DFT results

At the BEEF-vdW on rescaled rev-vdW-DF2 geometries level, atomic carbon adsorbed on the silicon-terminated (021) surface of ZrSi2 (with c < a < b, 1.6 carbon atoms per square nanometre, most stable binding site) (remark: the same calculation in rev-vdW-DF2 missed its lab check on pure metals) shows an adsorption energy of carbon with respect to gaseous CH4 less 2 H2 (negative values are exothermic) of 1.53 eV.

According to RPBE//r2SCAN+rVV10, the reaction P2(g) → P2* (adsorption of a growth species) on clean AlSb(110) surface (cell cross-section 1.61 nm² parallel to the surface) (remark: not checked against measurements; includes a rearrangement of the surface) has a ΔE_ads (negative when energetically favorable) of -0.57 eV.

At the rev-vdW-DF2//r2SCAN+rVV10 level, the reaction As2(g) → As2* (adsorption of a growth species) on clean InP(111)A-2×2 (1.80 nm² cell) (remark: not checked against measurements) shows a ΔE_ads (negative when energetically favorable) of -1.29 eV.

At the r2SCAN+rVV10 level, one Ne atom interacting with a free-standing 1H-MoSe2 monolayer containing one V_Se on its top face (remark: r2SCAN+rVV10 missed its lab check on the few such cases measured) shows an upper-side physisorption energy E_ads, negative for binding of -0.086 eV.

According to rev-vdW-DF2 on r2SCAN+rVV10 geometries, one He atom on isolated single-sheet h-BN with a divacancy defect (remark: r2SCAN+rVV10 missed its lab check on the few such cases measured) has a ΔE_ads in the physisorption well (negative when bound) of -0.020 eV.

According to rev-vdW-DF2, atomic nitrogen adsorbed on the aluminum-terminated (100) surface of NiAl (1.5 N/nm², most stable site) (remark: this method missed its lab check on pure metals; the clean slab may be magnetic) has an adsorption energy of N relative to gas-phase NH3 − 3/2 H2 (negative = exothermic) of -0.57 eV.

At the HSE06-D3(BJ) on r2SCAN+rVV10 geometries level, one Xe atom on free-standing monolayer h-BN with a triangular 16-atom hole (ten B and six N) whose 12 rim atoms are replaced by O (the two faces of the relaxed defect are inequivalent, one labelled upper) (remark: r2SCAN+rVV10 missed its lab check on the few such cases measured) shows an upper-side physisorption energy E_ads, negative for binding of -0.165 eV.

According to RPBE//r2SCAN+rVV10, the reaction InCH3(g) → InCH3* (adsorption of a growth species) on clean GaAs(001)-c(4×4)α (1.28 nm² cell) (remark: not checked against measurements; a bond of the slab itself opens) has a ΔE_ads (negative when energetically favorable) of -1.23 eV.

According to r2SCAN+rVV10, the reaction Sb2(g) → Sb2* (adsorption of a growth species) on bare InAs(111)B-(2×2) (cell cross-section 1.92 nm² parallel to the surface) (remark: not checked against measurements; a bond of the slab itself opens) has a ΔE_ads (negative when energetically favorable) of -1.45 eV.

According to RPBE on rescaled rev-vdW-DF2 geometries, atomic fluorine adsorbed on the scandium-terminated (010) surface of ScSi (with c < a < b, 1.7 fluorine atoms per square nanometre, most stable binding site) (remark: the same calculation in rev-vdW-DF2 missed its lab check on pure metals) has a F adsorption energy relative to gas-phase HF − ½ H2, negative when exothermic of -2.06 eV.

At the RPBE on rescaled rev-vdW-DF2 geometries level, atomic silicon adsorbed on the aluminum-terminated (110) surface of Al3Ti (1.4 Si/nm², most stable site) (remark: the same calculation in rev-vdW-DF2 missed its lab check on pure metals; metastable, as a structure with a displaced host atom lies lower) shows an E_ads(Si) with μ_Si from bulk Si, negative if exothermic of -0.04 eV.

At the rev-vdW-DF2//r2SCAN+rVV10 level, the reaction GaH(g) → GaH* (adsorption of a growth species) on clean InN(11-20) surface (cell cross-section 1.40 nm² parallel to the surface) (remark: not checked against measurements) shows a ΔE_ads (negative when energetically favorable) of -2.51 eV.